DFT results

Crystal  Symmetry  Method  Remark  ΔE(O*) − ΔE(CO*) computed with r2SCAN [eV]
SrRhGa6  P4/mmm  DFT-r2SCAN  +0.60 eV on another face  0.377